First-principles data

At the r²SCAN level, Sc3MgN (Pm-3m) shows a real permittivity ε′ at 633 nm of 5.1 and an imaginary permittivity ε″ at 633 nm of 15.
According to r²SCAN, Nb10Ga6N (niobium gallium nitride) (#162) has a N_4d(EF) of Nb in states/(eV·Nb atom) of 0.55, a N_4s(EF) of Ga in states/(eV·Ga atom) of 0.010, a N_4p(EF) of Ga in states/(eV·Ga atom) of 0.093 and a N_2p(EF) of N in states/(eV·N atom) of 0.017.
At the r²SCAN level, Rh2PtZn8 intermetallic (#71) shows a volume per atom of 14.2 Å³/atom.
According to r2SCAN+rVV10 shifted to the HSE06 gap, SeF (#1) has an energy at which direct absorption first reaches 1 per micrometre of 2.83 eV, a calculated offset of the absorption onset above the band gap of 0.04 eV, an energy at which direct absorption first reaches 10 per micrometre of 2.87 eV, a linear absorption coefficient (direct transitions, 589 nm) of 0.00 per μm and an ideal solar cell efficiency for a 0.5 μm thick absorber with direct absorption only of 6.5 %.